Formula & Space group & Functional & Volume [Å3/atom] \\
\hline
YZrZn & Cmcm & r2SCAN meta-GGA & 22.7 \\